First-principles data

bare GaAs(110), S atom (in SH; bonded to H, and to Ga of the surface) of the adsorbed product of the step H2S → SH* + H* (H2S dissociates at a bond to H), coverage 0.74 per nm² / PBEsol ΔSCF on r²SCAN+rVV10 geometries (remark: its lab check passed, but had no case like this; the product may have lower forms) / S 2p3/2 binding energy (referenced to the vacuum level of the adsorbate-free surface, calibrated to one measured line): 166.38 eV
SiCl3CH3 adsorbed on Mo/Si-terminated tetragonal MoSi2(110) / r²SCAN+rVV10//rev-vdW-DF2 (remark: the same calculation in rev-vdW-DF2 missed its lab check on binding energies) / Gibbs free energy change on adsorption (harmonic) at 200 °C and 10 Pa: -0.29 eV / Gibbs free energy change on adsorption (harmonic) at 300 °C and 10 Pa: -0.03 eV / Gibbs free energy change on adsorption (harmonic) at 400 °C and 10 Pa: 0.22 eV
AlN (aluminium nitride), complex formed by a native nitrogen interstitial and a native nitrogen interstitial, charge -1, spin 1/2, about C1 symmetry, nucleus: Al with 5 N at 1.93 to 2.04 Å, 2.04 Å from the atom with the most spin / r²SCAN on HSE06 geometries / ²⁷Al quadrupolar coupling constant: -1.91 MHz / local spin population from Voronoi analysis: 0.014 electrons
a-InGaZnO₄ cooled at a rate of 270 × 10¹² K/s, O atom (bonded to 1 In and 2 Ga; 3.73 Å from the defect) at an O vacancy (charge +2; the missing O was bonded to 1 In and 2 Ga; nearest metals Ga at 2.0 Å, In at 2.1 Å, In at 2.8 Å, Ga at 3.0 Å and Ga at 3.1 Å) / HSE06 on r²SCAN geometries (remark: such values missed their lab check; a learned potential made the glass) / oxygen-17 quadrupolar coupling C_Q: 6.59 MHz
clean Co(0001), B atom (in B2H5; bonded to 3 H and B, and to 3 Co of the surface) of the adsorbed product of the step B2H6 → H* + B2H5* (B2H6 dissociates at its B-H bond), at a coverage of 1.19/nm² / r²SCAN+rVV10 (remark: the product may have lower forms) / shortest B–H bond length: 1.29 Å / longest B-H bond distance: 1.35 Å / bond distance R(B–B): 1.77 Å / minimum adsorbate–substrate bond length d(B–Co): 2.01 Å / d_max(B–Co) to the surface: 2.19 Å / height above the topmost non-hydrogen atom of the adsorbate-free surface: 1.6 Å
bare Cu(110), reaction WCl5 → WCl4* + Cl* (dissociative adsorption), 1.08 nm² cell / RPBE//r²SCAN+rVV10 (remark: r2SCAN+rVV10 missed its lab check on barriers) / transition-state energy relative to the adsorbed state: 0.19 eV / ΔE‡ measured from the infinitely separated reactants: -1.10 eV / reverse barrier: 0.02 eV
Ir(hfac)(CO)2 adsorbed on Ir(211) precovered with 2.2 B per nm², 1.82 nm² cell, hfac: hexafluoroacetylacetonate / optB88-vdW//rev-vdW-DF2 (remark: the same calculation in rev-vdW-DF2 missed its lab check on clean surfaces; an adsorbed state may be short-lived; it binds differently on the clean surface) / change in adsorption energy relative to the clean surface (positive = weaker binding): 0.71 eV
clean Ru(0001), O atom (bonded to C and Hf, and to Ru of the surface; one of 3 alike) of intact adsorbed Hf(OiPr)4, at a coverage of 0.63/nm² / r²SCAN ΔSCF on r²SCAN+rVV10 geometries (remark: its lab check passed, but had no case like this) / O 1s BE (vs. EF, one-point calibration to experiment): 530.94 eV
surface reaction Ni(cyclo[C(CHCH₃)CHCHCHCH])(ads) → Ni(ads) + cyclo[C(CHCH₃)CHCHCHCH](ads) on NiAl(100) (Al termination) / RPBE//rev-vdW-DF2 (remark: the saddle is mainly another motion than the bond's breaking) / activation energy (Ea) relative to the adsorbed reactant state: 0.55 eV
rock salt-type ZnO:Na,In (8.33% Na, 8.33% In, relative to all cations), cell and ions relaxed to zero stress, single Zn₄₀Na₄In₄O₄₈ SQS cell / r²SCAN+rVV10 (remark: not checked against measurements) / cell parameter a: 4.307 Å
the aqueous cleavage of the Si-Ge bond of SiH2(GeH3)-GeH3 (a cluster model of SiGe) by HF, 6 further explicit waters, etchant at 1 mol/L, associative path / ωB97M-V/SMD//B3LYP-D4 (remark: this method missed its lab check) / electronic energy change on forming the reactant complex from the isolated reactants: -28.7 kJ/mol / TS1 electronic energy relative to the free reactants (Si-F bond forms): 7.7 kJ/mol / Eel(INT1, adduct) − Eel(separated reactants): 3.3 kJ/mol / electronic energy of IM2 (bond cleaved, new group attached to the centre) with respect to the isolated reactants: 28.7 kJ/mol / electronic energy of the third transition state (hydrogen transfer) with respect to the separated reactants: 36.0 kJ/mol / electronic energy of the exit-channel complex relative to the separated-reactant asymptote: -85.3 kJ/mol
GaN (gallium(III) nitride), complex formed by an indium-for-gallium substitution and a lithium-for-gallium substitution, charge -2, Cs symmetry, local vibrational mode: the highest of 9, mostly of atoms other than the defect's Li / r2SCAN (remark: may lie within the host's longitudinal optical band) / harmonic wavenumber ν̃: 772 cm^-1 / harmonic LVM frequency for ¹⁵N instead of ¹⁴N at one nitrogen located 1.99 Å from the defect lithium: 761 cm^-1
Cu on the Ru site at the coincidence interface between RuAl(110) and O-terminated α-quartz SiO₂(0001), one solute atom per 1.26 nm², with SiO₂ strained 1.1% and -1% to fit a 10:6 surface-cell match at 0° rotation / RPBE (remark: the same calculation in r2SCAN missed its lab check; an idealized interface, with no sites tried inside the SiO2; the partner has distorted; the host has moments that may be an artifact; the interface was relaxed in a higher electronic state; the conductor would break within itself first; the fracture surfaces are metastable; the bare oxygen-rich face may have a lower form) / ΔW_sep per solute atom (Rice-Wang), solute on the RuAl fracture surface, negative for embrittlement: 0.88 eV
V_O–S complex near the a-SiO₂/a-InGaZnO₄ interface, a-InGaZnO₄ side of interface 1, d = 6.4 Å / HISS (remark: one site in one model; one charge is only metastable; the glass itself may hold the carrier; the passivant doesn't stay bonded at the defect; includes a wider rearrangement of the stack; an unsure charge correction; the same calculation in HSE06 missed its lab check) / (+6/+5) charge transition level above the VBM of amorphous InGaZnO₄: 3.94 eV
interstitial O defect in the near-interface region of a SiO₂/4H-SiC(112̄0) stack, depth 0.0 Å in amorphous SiO₂ measured from interface 1, bonds to 3 Si in the +2 charge state and to 2 Si in the -2 state, Fermi energy at the VBM of 4H-SiC, referenced to molecular O₂ / HSE06 (remark: one site in one model; includes a wider rearrangement of the stack; the defect moves or rebonds away from this site; its depth differs with its charge; not checked against measurements) / E_form(q = +2): -2.93 eV / E_form(q = +1): -1.58 eV
decomposition of adsorbed Hf(HF)NF₃ to adsorbed HfNF₃ and adsorbed HF on Hf/N-terminated HfN(100) / harmonic transition-state theory on r²SCAN+rVV10//rev-vdW-DF2 (remark: the same calculation in rev-vdW-DF2 missed its lab check on barriers; freeing the products takes more than this barrier; a reactant or product has no intact minimum) / log10 of the forward rate constant in s⁻¹ at 200 °C: 7.0 / log10 of the forward rate constant in s⁻¹ at 300 °C: 8.1 / log10 of the forward rate constant in s⁻¹ at 400 °C: 8.8
Si–O bond-breaking reaction of the OH⁻ anion with the silylated oxide or low-κ film model cluster Si(OH)₃-OSi(CH₃)₃ in water, 3 extra explicit H2O, [etchant] = 1 M, associative pathway / PBE0-D3(BJ)/SMD//B3LYP-D4 (remark: this method missed its lab check) / Gibbs free energy of association of the separated reactants into the reactant complex at 25 °C: -11.2 kJ/mol / Gibbs free energy of the first transition state (Si-O bond formation) relative to the separated reactants at 25 °C: 47.8 kJ/mol / ΔG(separated reactants → intermediate adduct) at 25 °C: 33.2 kJ/mol / ΔG_TS2 relative to the free reactants (Si-O breaking, T = 25 °C): 46.5 kJ/mol / Gibbs free energy of the product complex relative to the separated reactants at 25 °C: 1.0 kJ/mol
sinoite (disilicon dinitride oxide), complex formed by an aluminum-for-silicon substitution and a nitrogen antisite on the oxygen site, q = 0, S = 1, approximate C1 symmetry / PBEsol on HSE06 geometries (remark: such values missed their lab check; not corrected for spin contamination) / spin-spin contribution to the zero-field splitting D: 30364 MHz / magnitude of the transverse zero-field splitting from dipolar spin-spin coupling alone: 219 MHz
the aqueous cleavage of the Si-H bond of Si(SiH3)3-H (a cluster model of silicon) by OH⁻, 6 further explicit waters, etchant at 1 mol/L, associative path / ωB97M-V/SMD//B3LYP-D4 (remark: this method missed its lab check) / gas-phase electronic component of the free-energy barrier at 25 °C: 0.9 kJ/mol / continuum solvation contribution to ΔG‡ at 25 °C: 35.1 kJ/mol / ZPE correction to the activation free energy at 25 °C: -8.6 kJ/mol / finite-temperature enthalpy correction to the Gibbs free energy barrier (without ZPVE) at 25 °C: 2.2 kJ/mol / entropic component of the activation free energy (−TΔS, 25 °C): 49.2 kJ/mol
Mo (molybdenum) (No. 229), ordered alloy with Rh on 1 of 16 Mo sites, charge-neutral Mo₁₅Rh cell with Pm-3m symmetry, uniaxial tensile loading along [100], all other stress components relaxed to zero / RPBE / true tensile stress at 1% strain: 3.12 GPa / true tensile stress at 2.5% strain: 7.41 GPa / true tensile stress at 5% strain: 13.5 GPa / true tensile stress at 7.5% strain: 18.0 GPa / true tensile stress at 10% strain: 20.8 GPa / true tensile stress at 11.2% strain: 21.3 GPa
isolated Ni adatom on Pt(111) under 3% biaxial compressive strain / r²SCAN+rVV10 (remark: not checked against measurements) / Ed (hopping, easiest direction): 0.216 eV
aqueous-phase reaction of HF₂⁻ with Si(OH)₃-SiH₃ (Si cluster model) that breaks the Si-Si bond, 6 extra explicit H2O, [etchant] = 1 M, associative pathway / PBE0-D3(BJ)/SMD//B3LYP-D4 (remark: this method missed its lab check) / ΔG(separated reactants → intermediate adduct) at 25 °C: 34.6 kJ/mol
Al(hfac)I adsorbed on Al/Cu-terminated θ-CuAl2(101), hfac: hexafluoroacetylacetonate / rev-vdW-DF2 (remark: this method missed its lab check) / formation energy relative to Al(s), HI(g), H₂O(g), CH₄(g), HF(g) and H₂(g): 5.24 eV
Pb_Al at the fcc Al Σ9 (221)[11̄0] symmetric tilt grain boundary, coverage of 1 Pb per 0.48 nm² of grain boundary, strained in tension perpendicular to the boundary at 0 K without Poisson contraction, 80-site bicrystal supercell with a smallest lateral dimension of 5.6 Å and boundaries separated by 14 Å / PBEsol (remark: not checked against measurements; the boundary with Pb gave way in part first, so it may depend much on the loading steps; the clean boundary gave way in part first, so it may depend much on the loading steps; too small to tell from the scatter between runs) / ideal tensile strength change vs. pristine GB: -3.7 %